Q: What does PET-OMat-S (machine-learned potential) give for Nb11W in Immm?
A: The lowest zone-centre optic mode frequency (negative when imaginary) is 95.02 cm-1.

Q: What does GGA-PBEsol give for tetragonal Sc2BiO2 in I4/mmm?
A: The elastic stiffness coefficient c33 is 130.6 GPa, the elastic stiffness coefficient c44 is 20.19 GPa, the ν (Hill average) is 0.305, the polycrystalline P-wave velocity is 4.532 km/s, the transverse elastic wave velocity in the polycrystal is 2.399 km/s and the elastic-constant Debye temperature T_D is 312.1 K.

Task: estimate the SevenNet-0 (machine-learned potential) result for rhombohedral Ba6RuOsN6O in R3.
Answer: compression modulus 35 GPa

Task: estimate the r²SCAN result for Ta replacing Rh in tetragonal NbRh in P4/mmm (1 in 16).
Answer: a 2.867 Å, unit cell dimension c 3.857 Å, mean distance between the dopant and its 12 nearest neighbours 2.901 Å and ΔV_atom/V_atom 1.419 %

Q: What does r²SCAN give for Cl replacing O in triclinic La5B2N4O2 in P-1 (1 in 4)?
A: The DOS within ~0.4 eV of E_F is 0.262 states/eV per atom.

Task: estimate the r²SCAN result for Cr3Rh5 in Amm2 (remark: doubtful).
Answer: DOS within ~0.4 eV of E_F 1.098 states/eV per atom, spin polarization around the Fermi energy 50.18 %, shear modulus (VRH average) 84.10 GPa, polycrystalline Young's modulus (Hill) 218.8 GPa, largest atomic spin magnetic moment 3.033 μB and ν (Hill average) 0.301

Q: What does DFT-LDA give for a (100)-oriented tetragonal Ti2RhSi2 surface in P4/mbm (9.1 Å film)?
A: The electron work function is 4.35 eV.

Q: What does r²SCAN+rVV10 give for a neutral missing Fe atom in quadruple perovskite LuFe4Cu3O12 (40-atom cell)?
A: The DOS within ~0.4 eV of E_F is 0.234 states/eV per atom, the spin polarization around the Fermi energy is -19.10 %, the total magnetization of the cell is 21.1 μB and the largest atomic spin magnetic moment is 3.735 μB.

Q: What does HSE give for neutral interstitial H in monoclinic SnGe5 in P2_1 (24-atom cell)?
A: The calculated largest energy gap near the Fermi level is 0.474 eV and the calculated gap between the highest occupied and lowest unoccupied levels is 0.000 eV.

Task: estimate the GGA-PBEsol result for monoclinic Ca3Mg2Ga4 in C2/m.
Answer: compression modulus 37 GPa

Task: estimate the r²SCAN result for orthorhombic Sr2Pt2SiGe5 in Amm2.
Answer: DOS within ~0.4 eV of E_F 0.310 states/eV per atom

Q: What does r²SCAN give for N replacing O (next to 2 Ge and 1 Ti) in orthorhombic TiGeO4 in Pmc2_1 (1 in 16)?
A: The total magnetization of the cell is 1 μB and the largest atomic spin magnetic moment is 0.702 μB.

Q: What does r²SCAN give for a neutral Cu vacancy in BaCuZnAl in R3m (32-atom cell)?
A: The mean outward displacement of first-shell atoms from the defect site is 0.020 Å and the largest displacement magnitude among host-lattice atoms is 0.192 Å.

Q: What does r²SCAN give for a neutral missing Ti atom (site 2 of 2) in rhombohedral Ti2V2CrC5 in R3m (40-atom cell)?
A: The DOS within ~0.4 eV of E_F is 0.416 states/eV per atom, the spin polarization around the Fermi energy is 24.13 %, the total magnetization of the cell is 6.887 μB and the largest atomic spin magnetic moment is 1.758 μB.

Q: What does GGA-PBEsol give for a neutral Ba-on-Cd antisite in Ba2CdH6 in I4/mmm (36-atom cell)?
A: The mean outward displacement of first-shell atoms from the defect site is 0.235 Å and the largest displacement magnitude among host-lattice atoms is 0.894 Å.

Task: estimate the r²SCAN result for Mo replacing Mn (8-fold site) in trigonal MnFe5Ge3 in P-31m (1 in 4).
Answer: DOS within ~0.4 eV of E_F 0.650 states/eV per atom, spin polarization around the Fermi energy -44.82 %, total magnetization of the cell 55.79 μB and largest atomic spin magnetic moment 3.313 μB

Q: What does TM give for cubic Mn4IrPt3Sn4 in P-43m?
A: The DOS within ~0.4 eV of E_F is 0.653 states/eV per atom, the spin polarization around the Fermi energy is -21.94 %, the largest atomic spin magnetic moment is 3.744 μB and the mixing energy relative to MnPtSn and MnIrSn in the F-43m structure is 2.739 meV atom⁻¹.

Task: estimate the HSE result for tetragonal NaGaGeS4 in I-4.
Answer: calculated largest energy gap near the Fermi level 3.984 eV and calculated gap between the highest occupied and lowest unoccupied levels 3.984 eV

Task: estimate the r²SCAN+SOC result for the (110) surface of Sc2PdCu in P4/mmm (4.6 Å film).
Answer: calculated E_gap 0.00 eV

Task: estimate the GGA-PBEsol result for cubic LiLuNiGe in F-43m (remark: without LO-TO splitting).
Answer: maximum zone-center phonon frequency (no LO-TO splitting) 408 cm-1

Q: What does r²SCAN give for a (100)-oriented tetragonal SrPt2ZnGe surface in I-4m2 (6.5 Å film)?
A: The calculated E_gap is 0.00 eV.

Q: What does EV93 give for tetragonal Pr2NBi in P4/nmm?
A: The DOS within ~0.2 eV of E_F is 3.207 states/eV per atom, the spin polarization around the Fermi energy is 99.52 % and the largest atomic spin magnetic moment is 1.902 μB.

Task: estimate the r²SCAN+SOC result for neutral Ca on the Bi site in tetragonal CaPt7Bi2P2 in I4/mmm (24-atom cell, from the pure elements) (remark: doubtful: it includes the strain energy of another functional's geometry).
Answer: formation energy E_f -2.00 eV

Task: estimate the SevenNet-0 (machine-learned potential) result for O replacing N in trigonal ScZrN in P3m1 (1 in 9) (remark: doubtful: it relaxed to a cell whose proportions differ from the given one's by over 8%).
Answer: substitution energy -1.68 eV